- interstitial H in non-crystalline In-Hf oxide of metal ratio In:Hf = 5:1, 155-atom model no. 6, E_F = E_CBM, chemical potential from ½H₂: HSE (remark: a learned potential made the glass; not checked against measurements) defect formation energy at the lowest-energy site, q = +1 -1.35 eV, minimum formation energy across sites in the -1 charge state, excluding non-hydride configurations at -1 0.92 eV
- low-density a-InGaZnO₄ (4.75 g/cm³) with interstitial H, 168-atom model no. 7, E_F = E_CBM, chemical potential from ½H₂: HISS (remark: a learned potential made the glass; not checked against measurements) minimum formation energy across sites in the -1 charge state, excluding non-hydride configurations at -1 -0.17 eV